First-principles data

DFT-r2SCAN gives V8Fe in I4/mmm a Curie temperature of 246 K.

DFT-r2SCAN gives CaLa5Zn6 in Cmmm a Curie Weiss temperature of 34 K.